Simulation summary

Task: estimate the r2SCAN+rVV10 result for SiCl4/(2×2)-O/Ir(111) with a quarter monolayer of fcc-site O (not dissociated, surface concentration 0.98E14 cm-2) (remark: not checked against measurements; at best metastable, as a reacted form is lower in r2SCAN+rVV10).
Answer: adsorption energy (negative if bound) -0.68 eV

Task: estimate the r2SCAN+rVV10//rev-vdW-DF2 result for Ti(NH2)Cl(ads) → Ti(NH2)(ads) + Cl(ads) on TiN(100) with mixed N/Ti termination (remark: this method puts whole depositions too far uphill).
Answer: reaction energy relative to isolated adsorbed species, without coadsorbate interactions 1.51 eV

Q: What does HSE06 give for a hydrogen dopant on a selenium site (H_Se) in γ-InSe in R3m (at the 3a Wyckoff position with 3 In nearest neighbours, average distance 2.65 Å) (remark: a further charge may be stable; this method missed its lab check)?
A: The max. stable charge state q is 1 e and the lowest thermodynamically stable charge state is -1 e.

Q: What does HSE06 give for interstitial H in a-InGaZnO4 cooled at a rate of 270 K ps⁻¹ (mean for 5 sites with 1 indium and 2 zinc next to the hydroxyl oxygen) (remark: a learned potential made the glass; not checked against measurements)?
A: The lowest barrier for a single proton hop to another O in the +1 charge state is 0.87 eV.

Task: estimate the a mean-field microkinetic model on r2SCAN+rVV10//rev-vdW-DF2 (worse than guessing on published processes) result for Rh(Me-amd)(CO)2-based thermal ALD of rhodium on rhodium (111) with HCHO as the second reactant (doses: 10 Pa for 2 s then 100 Pa for 10 s, with 5 s purges, Me-amd: N,N'-dimethylacetamidinate) (remark: this model missed its lab check; the model has no sink for the precursor's carbon, so any that stays limits growth; the slab's lower magnetic state isn't used; self-limited growth, with solid C favoured).
Answer: net Rh atom uptake per ALD cycle at 300 °C 1.7 atoms/nm²

Task: estimate the RPBE//rev-vdW-DF2 result for EtCp–SiH3 bond cleavage in adsorbed cyclo[C(CH2CH3)(SiH3)CHCHCHCH] on Si-terminated NiSi2(111) (both fragments adsorbed) (remark: not checked against measurements).
Answer: reaction energy relative to isolated adsorbed species, without coadsorbate interactions -1.01 eV

Task: estimate the ωB97M-V//ωB97X-D3(BJ) result for the gas-phase dissociation CH2(SiMe3)2 → (CH3)3SiCH2Si(CH2)(CH3)2 + H (parent molecule: bis(trimethylsilyl)methane) (remark: not checked against measurements).
Answer: bond dissociation energy at 0 K 4.30 eV

Task: estimate the r2SCAN+rVV10 result for the reaction Si-H + HCl → Si-Cl + H2 of one molecule with one Si-H bond in amorphous SiC:H dielectric whose H atomic fraction is 42% (represented by Si40C44H60) (at one 1.49 Å bond picked for a low transition state and for a low product, with the attacked Si bonded to 1 H and 3 C, and the leaving H to 1 Si) (remark: barely checked against measurements; the glass is a bond-switching model; probably about 0.2 eV too low, to judge by coupled cluster on molecules).
Answer: energy of the transition state with respect to the separated reactants (free molecule and glass) 0.69 eV and activation energy relative to the molecule's lowest-energy state next to the bond 0.64 eV